{"formula": "Si–O bond cleavage in Si(OH)2F-OSi(OH)3 (a cluster model of SiO2) by HF2⁻ in aqueous solution", "case": "with 6 extra explicit water molecules and 1 M etchant, via an associative route", "xc": "ωB97M-V/C-PCM//B3LYP-D4", "remark": "this method missed its lab check", "Gibbs energy of activation at 25 °C taken as the largest increase from the reactants or any preceding minimum [kJ mol⁻¹]": 35.9, "log10 of the pseudo-first-order Eyring rate constant per bond in s⁻¹ at 25 °C and 1 mol/L etchant": 6.5}
{"formula": "aqueous-phase Ge–Ge cleavage reaction of Ge(GeH3)(OH)2-GeH3 (a cluster model for Ge) with HF", "case": "microsolvated by 4 extra waters, 1 mol/L etchant, associative route, not the most favorable path found", "xc": "LC-ωPBE-D3(BJ)/SMD//B3LYP-D4", "remark": "this method missed its lab check; the vibrations don't confirm a saddle; ωB97M-V's barriers for Ge and SiGe are far above those from measured etch rates", "Gibbs energy of activation at 25 °C taken as the largest increase from the reactants or any preceding minimum [kJ mol⁻¹]": 153.9}
{"formula": "Ge–O bond cleavage in Ge(OH)3-OGe(OH)3 (a cluster model of GeO2) by H3PO4 in aqueous solution", "case": "microsolvated by 3 extra waters, 1 mol/L etchant, associative route, not the most favorable path found", "xc": "LC-ωPBE-D3(BJ)/SMD//B3LYP-D4", "remark": "this method missed its lab check", "Gibbs energy of activation at 25 °C taken as the largest increase from the reactants or any preceding minimum [kJ mol⁻¹]": 41.6}
{"formula": "Si–Ge bond-breaking reaction in the etching of SiGe by aqueous HF2⁻ with NH4⁺, modeled by the SiH(GeH3)2-GeH3 cluster", "case": "extra explicit H2O: 3, etchant: 1 mol/L, preassociated, mechanism: associative, path: alternative to lowest found", "xc": "r2SCAN-D4/SMD//B3LYP-D4", "remark": "this method missed its lab check; ωB97M-V's barriers for Ge and SiGe are far above those from measured etch rates", "Gibbs energy of activation at 25 °C taken as the largest increase from the reactants or any preceding minimum [kJ mol⁻¹]": 94.1}
{"formula": "combined attack of HF and H3O⁺ on a Si(OH)3-GeH3 cluster representing SiGe with Si–Ge bond rupture in aqueous medium", "case": "extra explicit H2O: 3, etchant: 1 mol/L, preassociated, mechanism: associative", "xc": "ωB97M-V/SMD//B3LYP-D4", "remark": "this method missed its lab check; ωB97M-V's barriers for Ge and SiGe are far above those from measured etch rates", "Gibbs energy of activation at 25 °C taken as the largest increase from the reactants or any preceding minimum [kJ mol⁻¹]": 73.0, "common logarithm of the transition-state theory (TST) rate per bond per second with 1 molar pre-associated etchant at 25 °C": 0.0}
{"formula": "aqueous cleavage of the Si-O bond of Si(OH)F2-OH by HF2⁻ with NH4⁺", "case": "extra explicit H2O: 3, etchant: 1 mol/L, preassociated, mechanism: associative", "xc": "DLPNO-CCSD(T)/CBS//B3LYP-D4 plus ωB97M-V/SMD solvation", "remark": "this method missed its lab check", "Gibbs energy of activation at 25 °C taken as the largest increase from the reactants or any preceding minimum [kJ mol⁻¹]": 30.3, "common logarithm of the transition-state theory (TST) rate per bond per second with 1 molar pre-associated etchant at 25 °C": 7.5}
{"formula": "Ga–P bond cleavage in Ga(OH)2(H2O)-PH2 (a cluster model of GaP) by H3PO4 in aqueous solution", "case": "1 M etchant, no further explicit water, pathway beginning with the metal binding the incoming group", "xc": "r2SCAN-D4/SMD//B3LYP-D4", "remark": "this method missed its lab check; the metal has fewer neighbors than in many solids, so may react far more easily than its film; the metal may hold too few waters; ωB97M-V's barriers on metals are below measured ones", "Gibbs energy of activation at 25 °C taken as the largest increase from the reactants or any preceding minimum [kJ mol⁻¹]": 44.4, "log10 of the pseudo-first-order Eyring rate constant per bond in s⁻¹ at 25 °C and 1 mol/L etchant": 5.0}
{"formula": "NH3-promoted aqueous hydrolysis of SiH3-H at the Si-H bond", "case": "with 3 extra explicit water molecules and 1 M etchant, via an associative route", "xc": "ωB97M-V/SMD//B3LYP-D4", "remark": "this method missed its lab check; rough, as its top isn't a saddle", "Gibbs energy of activation at 25 °C taken as the largest increase from the reactants or any preceding minimum [kJ mol⁻¹]": 94.3, "log10 of the pseudo-first-order Eyring rate constant per bond in s⁻¹ at 25 °C and 1 mol/L etchant": -3.7, "log_10 of the second-order transition-state theory rate constant per bond in M⁻¹ s⁻¹ (25 °C, dilute limit)": -3.7}
{"formula": "aqueous-phase oxidation by the HO2⁻ anion of the Si–H bond in SiGe modeled as a Si(GeH3)F2–H cluster", "case": "stepwise oxidation mechanism, 3 additional explicit waters, etchant concentration 1 mol/L", "xc": "r2SCAN-D4/SMD//B3LYP-D4", "remark": "this method missed its lab check", "free energy of activation ΔG_act (25 °C, max. rise from reactants or any prior minimum, even off-path) [kJ mol⁻¹]": 26.6}
{"formula": "aqueous cleavage of the Si-Ge bond of SiH-Ge at a corner of a ten-atom cage cut from silicon and capped with H, as on a (111) face, with Si elsewhere (a cluster model of SiGe) by F⁻", "case": "microsolvated by 3 extra waters, 1 mol/L etchant, associative route, not the most favorable path found", "xc": "r2SCAN-D4/SMD//B3LYP-D4", "remark": "this method missed its lab check; rough, as a constrained structure stands in for a saddle; ωB97M-V's barriers for Ge and SiGe are far above those from measured etch rates", "Gibbs energy of activation at 25 °C taken as the largest increase from the reactants or any preceding minimum [kJ mol⁻¹]": 88.6}
{"formula": "aqueous oxidation of the Si-H bond of SiH3-H by H2O2 with F⁻", "case": "nonconcerted oxidation, 3 additional explicit H₂O, 1 M preformed etchant complex", "xc": "ωB97M-V/C-PCM//B3LYP-D4", "remark": "this method missed its lab check", "Gibbs energy of activation at 25 °C taken as the largest increase from the reactants or any preceding minimum [kJ mol⁻¹]": 118.1, "common logarithm of the transition-state theory (TST) rate per bond per second with 1 molar pre-associated etchant at 25 °C": -7.9}
{"formula": "hydrolysis of the In–P bond in the InP cluster model In(OH)2(H2O)-PH2 by H2O in aqueous solution", "case": "1 M etchant, no further explicit water, hydrolysis", "xc": "DLPNO-CCSD(T)/CBS//B3LYP-D4 plus ωB97M-V/SMD solvation", "remark": "this method missed its lab check; the metal has fewer neighbors than in many solids, so may react far more easily than its film; the metal may hold too few waters; ωB97M-V's barriers on metals are below measured ones", "Gibbs energy of activation at 25 °C taken as the largest increase from the reactants or any preceding minimum [kJ mol⁻¹]": 113.5, "log10 of the pseudo-first-order Eyring rate constant per bond in s⁻¹ at 25 °C in pure water": -7.1}
{"formula": "wet-etch step in which aqueous OH⁻ cleaves the SiC or SiCO model cluster SiF3-CH2Si(OH)3 at the Si-C bond", "case": "with 3 extra explicit water molecules and 1 M etchant, via an associative route", "xc": "PBE0-D3(BJ)/SMD//B3LYP-D4", "remark": "this method missed its lab check", "free energy of activation ΔG_act (25 °C, max. rise from reactants or any prior minimum, even off-path) [kJ mol⁻¹]": 137.3, "log10 of the pseudo-first-order Eyring rate constant per bond in s⁻¹ at 25 °C and 1 mol/L etchant": -11.3}
{"formula": "aqueous cleavage of the Si-N bond of Si(SiH3)(NH2)2-NHSiH3 (a cluster model of silicon-rich nitride) by water (helped by H3PO4)", "case": "with 3 extra explicit water molecules and 1 M etchant, via an associative route", "xc": "r2SCAN-D4/SMD//B3LYP-D4", "remark": "this method missed its lab check; probably overstates the barrier, as another protonated group would leave first; another of the molecules may react from a side branch more easily; ωB97M-V's Si-N barriers are far below those from measured etch rates", "Gibbs energy of activation at 25 °C taken as the largest increase from the reactants or any preceding minimum [kJ mol⁻¹]": 33.3, "log10 of the pseudo-first-order Eyring rate constant per bond in s⁻¹ at 25 °C and 1 mol/L etchant": 7.0}
{"formula": "reaction of SiHF2-SiH3 (a silicon cluster model) with H3O⁺ in water that hydrolyzes the Si–Si bond", "case": "with 3 extra explicit water molecules and 1 M etchant, via an associative route", "xc": "ωB97M-V/SMD//B3LYP-D4", "remark": "this method missed its lab check; probably too high, as the hydronium must stay beside the bond", "Gibbs energy of activation at 25 °C taken as the largest increase from the reactants or any preceding minimum [kJ mol⁻¹]": 150.7, "log10 of the pseudo-first-order Eyring rate constant per bond in s⁻¹ at 25 °C and 1 mol/L etchant": -13.6, "log_10 of the second-order transition-state theory rate constant per bond in M⁻¹ s⁻¹ (25 °C, dilute limit)": -13.6}
{"formula": "cleavage of the Si–N bond in the silicon nitride model cluster Si(NHSiH3)(NH2)2-NH2 by aqueous HF2⁻ in the presence of NH4⁺", "case": "extra explicit H2O: 3, etchant: 1 mol/L, preassociated, mechanism: associative, path: alternative to lowest found", "xc": "LC-ωPBE-D3(BJ)/SMD//B3LYP-D4", "remark": "this method missed its lab check; ωB97M-V's Si-N barriers are far below those from measured etch rates", "Gibbs energy of activation at 25 °C taken as the largest increase from the reactants or any preceding minimum [kJ mol⁻¹]": 31.3}